Calculated properties

r2SCAN shifted to the HSE06 gap gives La₂MoN₄ (space group No. 14) a static refractive index n(0) of 2.72, a high-frequency dielectric constant ε_∞ of 7.39, a refractive index at a wavelength of 589 nm of 2.92, a long-wavelength refractive-index anisotropy of 0.129, a birefringence at 589 nm of 0.176 and an Abbe number of 10. r2SCAN+rVV10 shifted to the HSE06 gap gives Li₂PbPuBr₈ (space group No. 2) a static refractive index n(0) of 2.04, a high-frequency dielectric constant ε_∞ of 4.17, a refractive index at a wavelength of 589 nm of 2.04, a long-wavelength refractive-index anisotropy of 0.127, a birefringence at 589 nm of 0.223 and a direct absorption onset at α = 1 μm⁻¹ of 1.66 eV. r2SCAN+U shifted to the HSE06 gap gives Sr₂Cr₂F₁₀·H₂O (space group No. 64) a static refractive index n(0) of 1.51, a high-frequency dielectric constant ε_∞ of 2.29, a refractive index at a wavelength of 589 nm of 1.52, a long-wavelength refractive-index anisotropy of 0.017, a birefringence at 589 nm of 0.018 and an Abbe number of 77. r2SCAN shifted to the HSE06 gap predicts that Rb₂CrMoN₄ (space group No. 146) has a static refractive index n(0) of 3.21, a high-frequency dielectric constant ε_∞ of 10.3, a refractive index at a wavelength of 589 nm of 4.79, a long-wavelength refractive-index anisotropy of 0.069, a birefringence at 589 nm of 0.043 and a direct absorption onset at α = 1 μm⁻¹ of 1.54 eV.